* TlCuHfTe3 [Pnma]: r²SCAN+rVV10 cell volume per atom 28.7 Å³/atom